DFT results

B2CaIr2 (001) (space group Fddd), Ir termination above CaB2 by r2SCAN -> isotropic part of the surface stress tensor (positive for tension) 1.1 N/m
O2SSeSr2Zn2 (space group P3m1), V_S center by r²SCAN with HSE06 band edges -> (2+/0) level relative to the valence band maximum 1.53 eV, (2+/0) level's depth below the conduction band minimum 1.57 eV, (0/-) level relative to the valence band maximum 2.77 eV, (0/-) level's depth below the conduction band minimum 0.33 eV, (-/2-) level relative to the valence band maximum 3.01 eV, (-/2-) level's depth below the conduction band minimum 0.09 eV
hexagonal Gd2O3 (space group P-3m1), (01-11) surface, ending in O over Gd, from the bulk band edges by r2SCAN -> E_vac − E_CBM 1.22 eV [observed: Gd2O3 (Ia-3): electron affinity 2.5 eV]
In2O4Sr (space group Pnma), Sn_In center, 4c (0.08, 0.25, 0.89) by DD-RSH-CAM (remark: further charges may be stable) -> (+/0) level relative to the valence band maximum 4.57 eV, (+/0) level's depth below the conduction band minimum 0.02 eV
Ge2LaNi (010) (space group Cmcm), Ge termination above La by r2SCAN -> E_vac − EF 4.51 eV
Al2BaO4 (10-11) (space group P6322), a half-occupied layer of O termination above O and Al, from the bulk band edges by HSE06 -> ionization energy 7.28 eV
Bi2CuO4 (space group P4/ncc), diffusion of interstitial oxygen, ion charge: -2, path: the easiest by HSE06 on a learned potential's paths -> Em 1.01 eV
sinoite (N2OSi2), O_N center by HSE06 (remark: further charges may be stable) -> (+/-) level relative to the valence band maximum 4.56 eV, (+/-) level's depth below the conduction band minimum 2.03 eV
BaO8Sr2V2 (10-11) (space group R-3m), a half-occupied layer of Ba termination above Sr by r2SCAN -> occupied surface-state energy relative to the VBM 0.26 eV, isotropic part of the surface stress tensor (positive for tension) 0.4 N/m
alpha-N4Si3, Al_Si center, 6c (0.09, 0.83, 0.29) by r²SCAN with HSE06 band edges (remark: further charges may be stable) -> N_unpaired (q = 0) 1, N_unpaired (q = -1) 0.00
AgCd2AlTe4 (space group I-42m), (101) surface, ending in half a plane of Ag over Te by r²SCAN+rVV10 -> surface energy γ 0.44 J m⁻²
β-Ga2O3 (space group C2/m), (Cl_O–N_O) defect complex by HSE06 (remark: Cl_O–N_O(+4) may not be converged) -> pairing energy (isolated defects minus complex) for Cl_O^{+} + N_O^{3+} -> (Cl_O-N_O)^{4+} -1.58 eV
antifluorite Cl6K2Pt (space group Fm-3m), Na_K center, assuming phase equilibrium with the bulk decomposition products by r²SCAN+rVV10 with HSE06 band edges -> energy of defect formation with the Fermi level at the gap centre 0.66 eV
verbeekite (PdSe2), (100) slab, Se termination above Pd, from the bulk band edges by r2SCAN -> E_vac − E_CBM 5.60 eV [observed: PdSe2 (Pbca): electron affinity 4.35 eV (nanostructure, 10.5 nm thick nanosheet)]
F2O3Sr2Ti (space group P4/nmm), Li_Sr center, growth environment most conducive to this defect, lattice site 2c (0.25, 0.25, 0.4) by r²SCAN with HSE06 band edges (remark: further charges may be stable) -> E_form at the VBM (q = -1) 1.36 eV
GeS7Sb4 (space group P21/m), Ho_Sb center, at (0.85, 0.25, 0.45) on a 2e lattice site by r²SCAN+rVV10 with HSE06 band edges (remark: further charges may be stable) -> PL band width W(300 K) for hole capture by the -2 state 0.35 eV
LiMoO4Rb (space group Cc), O_i center, growth conditions giving the lowest defect formation energy by r²SCAN with HSE06 band edges -> energy of defect formation with the Fermi level at the gap centre 2.14 eV
CsOH·3H2O (100) (space group P21/c), Cs termination above O, from the bulk band edges by HSE06 -> E_vac − E_CBM 0.07 eV
Ag2BiSbSe4 (space group Imma), V_Bi center by HSE06 -> (0/-) level relative to the valence band maximum 0.00 eV, (0/-) level's depth below the conduction band minimum 0.66 eV, (-/2-) level relative to the valence band maximum 0.00 eV, (-/2-) level's depth below the conduction band minimum 0.66 eV, (2-/3-) level relative to the valence band maximum 0.00 eV, (2-/3-) level's depth below the conduction band minimum 0.66 eV
double perovskite Cl6Cs2ErNa, Mg_Er center by r²SCAN+rVV10 with HSE06 band edges (remark: further charges may be stable) -> ZPL energy for electron capture by the 0 charge state 4.68 eV, structural relaxation energy after a defect of charge 0 captures an electron 1.77 eV, mean energy of the phonons coupled to electron capture by a center of charge 0 28 meV, lower-bound Huang-Rhys factor for capture of an electron by the defect with charge 0 62.5, configuration-coordinate crossing-point barrier for electron capture by the 0 charge state 1.20 eV, peak emission energy Eem for electron capture at charge 0 (if radiative) 2.91 eV
RhIn1−xMnx (x = 0.25) (space group Pm-3m), configurationally random alloy by r2SCAN -> ΔHf -0.53 eV atom⁻¹
YBiO4 (space group P2/c), Cl on O's site, site 4g at 0.24 0.06 0.57 by HSE06 -> (+/0) level relative to the valence band maximum 2.15 eV, (+/0) level's depth below the conduction band minimum 0.01 eV
Ba3O9W2 (space group R-3c), N_O center, frac. coords [-0.0, 0.16, 0.09], Wyckoff symbol 36f by r²SCAN with HSE06 band edges (remark: further charges may be stable) -> full width at half maximum of the emission band at room temperature for electron capture at charge 0 0.69 eV
CsNaTe (space group P4/nmm), Na_Cs center by r²SCAN+rVV10 with HSE06 band edges -> full width at half maximum of the emission band at room temperature for electron capture at charge +1 0.39 eV
Ag2CdGa2S8Zn3 (space group P1), F_S center, Wyckoff position 1a (0.85, 0.82, 0.74) by r²SCAN with HSE06 band edges -> (+/-) level relative to the valence band maximum 2.05 eV, (+/-) level's depth below the conduction band minimum 0.61 eV
MgAs2 (space group I4122), Sn on As's site by r²SCAN with HSE06 band edges -> N_unpaired (q = +3) 0.00, N_unpaired (q = +1) 0.00, N_unpaired (q = 0) 1, N_unpaired (q = -1) 0.00
GaLaOS2 (space group Pbcm), Mg_Ga center by r²SCAN with HSE06 band edges (remark: further charges may be stable) -> N_unpaired (q = 0) 1, N_unpaired (q = -1) 0.00
Ge2MgMnO6 (110) (space group C2/c), O termination above Mn by r²SCAN+U -> surface energy γ 0.83 J m⁻²
Sr5V3O12F (space group P63/m), self-trapped electron by r2SCAN -> self-trapping energy 0.96 eV, energy level below the conduction band minimum 2.05 eV, lattice distortion energy 1.09 eV, activation energy for hopping 0.41 eV
Al2As3K3 (space group P21/m), Mg_Al center, growth conditions giving the lowest defect formation energy by r²SCAN+rVV10 with HSE06 band edges (remark: further charges may be stable) -> E_form at the VBM (q = 0) 0.66 eV, E_form at the VBM (q = -1) 1.09 eV
Br6Eu4O (10-10) (space group P63mc), Br termination above 2 Br, from the bulk band edges by r²SCAN+rVV10 -> ionization energy 3.40 eV
K2SrP4O12 (space group I-4), Sr on K's site, in the growth that favours it most by r²SCAN with HSE06 band edges -> E_form at the VBM (q = +1) -3.29 eV, E_form at the VBM (q = -1) 8.04 eV